Simulation summary

* Cu7Zn [P2/m], neutral Zn vacancy, 32-atom cell, Zn-rich: vdW-DF2 (remark: doubtful: it includes the strain energy of another functional's geometry) formation enthalpy 0.1 eV